formula, space group, system, functional, remark, result
Ac3H3I2ClBr3, "Cm, No. 8", -, HSE06+D3(BJ), -, V/N 28 Å³/atom
BaInAs, "P3m1, No. 156", -, PET-MAD-S 1.6 (machine-learned potential), -, GH 22.36 GPa; polycrystalline Young's modulus (Hill) 56.05 GPa; second-order elastic constant C11 69.33 GPa; second-order elastic constant C12 19.89 GPa; second-order elastic constant C13 26.87 GPa; second-order elastic constant C33 55.32 GPa
MnIrCoGe, "F-43m, No. 216", at 9 GPa, DFT-LDA, -, V/N 12 Å³/atom
ZrCuSn, "P6_3mc, No. 186", +0.5% biaxial strain in the (0001) plane, r2SCAN meta-GGA, without LO-TO splitting, highest phonon wavenumber at q = 0 (without LO–TO splitting) 206 cm⁻¹
MgGeN2, R3m, +1% uniaxial strain along [0001], AM05, -, elastic strain energy 1.106 meV/atom; uniaxial stress σ (positive in tension) 2.678 GPa
KIrS2, "P3m1, No. 156", -, GW (G₀W₀@r2SCAN), -, computed electronic band gap 1.9 eV
Pd3Si2, "R-3m, No. 166", "+2.4% biaxial strain in the (0001) plane, other dimensions held", r2SCAN meta-GGA, -, lowest zone-centre optic mode frequency (negative when imaginary) 53.17 cm⁻¹
TiZr2, P6/mmm, -, r2SCAN+SOC, -, electronic DOS in a window of about ±0.2 eV centered on the Fermi energy 1.012 states/eV per atom